GGA-PBEsol predicts that a Se substitutional on In in thortveitite-type In2Ge2O7 (sublattice concentration 1/6) (remark: doubtful: a missing or small moment may come from starting with too little spin, or none) has an average bond length at the dopant site (6 nearest neighbors) of 2.094 Å.
r²SCAN predicts that Pd substituting for Mo (site 1 of 2) in delta-MoN [P63mc] (1 in 16) (remark: doubtful: a reported test of magnetic order or of stability may not show what is said of it) has an average bond length at the dopant site (6 nearest neighbors) of 2.306 Å.
r²SCAN gives a Nb substitutional on Sb in CuSbF6 [Fm-3m] (sublattice concentration 1/4) an average bond length at the dopant site (6 nearest neighbors) of 1.921 Å.
GGA-PBEsol gives Pt substituting for Mg in Mg2VO4 [Fd-3m] (1 in 8) (remark: doubtful) an average bond length at the dopant site (6 nearest neighbors) of 2.266 Å.
r²SCAN gives an O substitutional on Se (site 1 of 2) in Pb7S2Se3Te2 [P-1] (sublattice concentration 1/6) (remark: doubtful: the result may have an error that comes from the set-up or the analysis) an average bond length at the dopant site (6 nearest neighbors) of 2.999 Å.
r²SCAN predicts that a Bi substitutional on Ti (6-fold site) in Ti4ZnN3 [P63/mmc] (with 12.5% bismuth) has an average bond length at the dopant site (6 nearest neighbors) of 2.909 Å and a ΔV_atom/V_atom of 12.54 %.
GGA-PBEsol predicts that an Al substitutional on Pb in orthorhombic CsPbCl3 [Pnma] (with 25% aluminum) has an average bond length at the dopant site (6 nearest neighbors) of 2.429 Å and a ΔV_atom/V_atom of -6.941 %.